Simulation summary

ZrHfO4 (#123) (at p = 15 GPa) was studied in DFT (PBEsol) (remark: without LO-TO splitting), where its highest phonon wavenumber at q = 0 (without LO–TO splitting) equals 729 1/cm.